Task: estimate the PBE0@PBE result for a (100) surface slab of ZrO<sub>2</sub> (thickness: approx. 8 Å).
Answer: electron affinity 2.7 eV

Q: What does GGA-PBEsol give for the CdZnTe<sub>2</sub>(11-20) surface (#160) (4.4 Å thick)?
A: The electron affinity is 3.2 eV.

Q: What does PBE+D3(BJ) give for a sheet of TiSnS4 (P2/m) (1 layer)?
A: The electron affinity is 6.3 eV.

Task: estimate the r2SCAN+rVV10 result for a nanosheet of Pt<sub>2</sub>SSe<sub>3</sub> (#6) (number of layers: 2) (remark: doubtful).
Answer: electron affinity 4.5 eV